the aqueous equilibrium C3H7NO2 ⇌ C3H6NO2⁻ + H⁺, ligand, in any protonation state: β-alaninate by PBE0-D3(BJ)/SMD//B3LYP-D4 with 12 explicit outer waters (remark: the method's mean absolute error on like measurements is 1.6 log units) -> pK_a at 25 °C 8.4
bare (0001) surface of α-Al2O3, O atom (bonded to H and O, and to Al of the surface) of intact adsorbed H2O2, surface coverage 0.73 nm⁻² by PBEsol ΔSCF on r2SCAN+rVV10 geometries (remark: less sure, as electrons probably drifted into a level that the hole pulls down) -> binding energy Eb of the oxygen 1s level with respect to the vacuum level of the surface without adsorbates (calibrated to one measured line) 540.69 eV, EB(O 1s) − EB(substrate O 1s) 5.23 eV
zincblende AlP (#216), point defect Ti_Al, net charge +1 per defect, number density 1 x 10^20/cm^3, scattering by free charge carriers excluded by PBEsol (partly with r2SCAN force constants) + T-matrix and Boltzmann transport (remark: the same calculation in r2SCAN missed its lab check on dopants that give free carriers; the defect's scattering is probably a little low) -> defect contribution to the mean phonon scattering rate at 1 THz 0.28 ns⁻¹, defect contribution to the mean phonon scattering rate at 1.5 THz 1.7 ns⁻¹, defect contribution to the mean phonon scattering rate at 2 THz 6.9 ns⁻¹, defect contribution to the mean phonon scattering rate at 3 THz 110 ns⁻¹, defect contribution to the mean phonon scattering rate at 4 THz 86 ns⁻¹, defect contribution to the mean phonon scattering rate at 6 THz 56 ns⁻¹
monoclinic HfO2 (P21/c), interstitial Ta, charge 0, spin 1/2, about C1 symmetry, nucleus: Hf with 7 O at 2.12 to 2.26 Å and 1 Ta at 2.64 Å, 2.64 Å from the atom with the most spin by PBEsol on HSE06 geometries (remark: hardly checked against measurements for such a metal; the orbital term is left out, and may be large; the isotropic part lacks core polarization) -> ¹⁷⁷Hf Fermi contact hyperfine interaction 61.4 MHz, axial part (A∥ − A_iso)/2 of the ¹⁷⁷Hf hyperfine tensor 10.4 MHz
gas-phase dissociative ionization e⁻ + EtSH → C2H5 + SH⁺ + 2 e⁻, parent molecule: ethanethiol by CCSD(T)//ωB97X-D3(BJ) (remark: not checked against measurements) -> minimum energy thermochemically required for the reaction at 0 K 13.44 eV
bixbyite In2O3, point defect P_O, net spin moment: 1 μB for charge +4, 0 μB for charge +3 by r2SCAN meta-GGA (remark: it has rearranged away from the named sites; one charge is never the lowest (negative U); from an extrapolated curve; such barriers missed their lab check, and real ones can be far lower) -> ΔEb for electron capture, q = +4 (classical, from potential energy curves along the configuration coordinate) 0.07 eV
GaAs, Si_Ga-Si_As, charge 0, C3v symmetry, local vibrational mode: the 2nd highest of 4, 2-fold degenerate by r2SCAN meta-GGA -> isotopic shift of the harmonic frequency on replacing both ²⁸Si atoms of the defect with ³⁰Si -10.7 cm^-1
a free-standing (100) film of 6 cation layers cut from monoclinic (P21/c) Hf0.5Zr0.5O2, Hf and Zr in alternate planes, with 1 × (O replaced by NH) on each face per 27 Å² cell by one-shot HSE06 on r2SCAN+rVV10 orbitals and geometries (remark: not checked against measurements) -> surface energy σ (mean of both faces, relative to the crystal and free NH3 and H2O at 0 K) 2.33 J m-2, relative energy ΔE with the bulk m-phase (P21/c) and isolated NH3 and H2O at 0 K as reference states 663.8 meV per cation, E(products) − E(reactants) per O replaced by NH when the bare slab reacts with NH3 and liberates H2O 1.041 eV